Calculations on Cu2GaSe2S in No. 9 with r²SCAN yield a mean Bader basin volume (Cu) of 14.2 Å³, a mean Bader basin volume (Ga) of 13.8 Å³, a mean Bader basin volume (Se) of 27.1 Å³ and a mean Bader basin volume (S) of 24.6 Å³.